LiAg2IrCl8 (P2/m, #10) by r2SCAN+rVV10 => nearest neighbours (Ir–Cl) 2.32 Å, nearest neighbours (Ag–Cl) 2.49 Å, nearest neighbours (Li–Cl) 2.51 Å
La4Si7 (C2221, #20) by DFT (r2SCAN) => nearest neighbours (Si–Si) 2.35 Å, nearest neighbours (La–Si) 3.11 Å
Ba4RhO (P2/m) by r2SCAN+rVV10 => nearest neighbours (Ba–O) 2.72 Å, nearest neighbours (Ba–Rh) 2.90 Å
GeS2F12 (Pnnm) by r2SCAN+rVV10 => nearest neighbours (S–F) 1.54 Å, nearest neighbours (Ge–F) 1.80 Å
Nb3Rh2Ir (P4/mmm, #123) by DFT (r2SCAN) => nearest neighbours (Nb–Rh) 2.78 Å, nearest neighbours (Nb–Ir) 2.79 Å
C18H8Cl4O2 (C2/c, #15) by r2SCAN+rVV10 => nearest neighbours (C–H) 1.08 Å, nearest neighbours (C–O) 1.21 Å, nearest neighbours (C–C) 1.39 Å, nearest neighbours (C–Cl) 1.74 Å
Ag4Br5F2 (C2/m) by r2SCAN+rVV10 => nearest neighbours (Ag–F) 2.29 Å, nearest neighbours (Ag–Br) 2.59 Å
MnPtCuZn (F-43m, #216) by DFT (r2SCAN) => nearest neighbours (Mn–Cu) 2.62 Å, nearest neighbours (Mn–Pt) 2.62 Å, nearest neighbours (Pt–Zn) 2.62 Å
RbTl2PuF6 (P21/c) by DFT (r2SCAN) => nearest neighbours (Pu–F) 2.28 Å, nearest neighbours (Tl–F) 2.69 Å, nearest neighbours (Rb–F) 2.77 Å
Ba2CaOs3O12 (C2, #5) by DFT (r2SCAN) => nearest neighbours (Os–O) 1.73 Å, nearest neighbours (Ca–O) 2.44 Å, nearest neighbours (Ba–O) 2.51 Å
Ni8In2As (P4/mmm, #123) by DFT (r2SCAN) => nearest neighbours (Ni–As) 2.31 Å, nearest neighbours (Ni–Ni) 2.58 Å, nearest neighbours (Ni–In) 2.62 Å
Ba3InSn8 (P3m1) by DFT (r2SCAN) => nearest neighbours (Sn–Sn) 3.00 Å, nearest neighbours (In–Sn) 3.28 Å, nearest neighbours (Ba–Sn) 3.66 Å